Calculated properties

formula & case & method & remark & electric quadrupole coupling constant C_Q of the O-17 nucleus [MHz] \\
\hline
amorphous phase of InGaZnO4 (270 K/ps quench) & O atom (bonded to 2 In and 1 Ga; 3.04 Å from the defect) at interstitial H (charge +1; as a hydroxyl; nearest metals Ga at 2.4 Å, Zn at 2.6 Å, Ga at 2.6 Å, In at 2.7 Å and In at 2.7 Å) & LAK on r2SCAN geometries & such values missed their lab check; a learned potential made the glass & 4.73 \\